Simulation summary

Compound  Symmetry  Case  Method  Result
MgCuCaSi2  I-4m2, No. 119  -  DFT-PBEsol  theoretical band-gap energy 0.00 eV
LiNaO2  P63/mmc, No. 194  -  WC  theoretical band-gap energy 1.66 eV
InVNbC  P-3m1, No. 164  -  DFT-PBEsol  density of states N(E) averaged over approximately E_F ± 0.2 eV 0.632 states/eV per atom; Voigt–Reuss–Hill shear modulus 100.4 GPa; isotropic Young's modulus in the Voigt–Reuss–Hill (VRH) scheme 249.0 GPa; elastic constant C11 284.3 GPa; elastic constant C12 68.71 GPa; elastic constant C13 114.6 GPa
Sn2Ge5C  Cmm2  +0.8% biaxial strain in the (100) plane  rSCAN  theoretical band-gap energy 0.00 eV